Calculated properties

Calculations on β-Li$_{3}$VO$_{4}$ with DFT-r2SCAN yield a vibrational frequency with the highest IR intensity of 796 cm⁻¹, an intensity of the strongest IR band of 889 km/mol, a combined IR intensity of all vibrational modes of 4747 km/mol and a largest ω$_{LO}$ among the polar modes of 940 cm⁻¹.